Calculated properties

trigonal Fe3B7O13I boracite | DFT (r2SCAN) | enthalpy of formation -2.21 eV atom⁻¹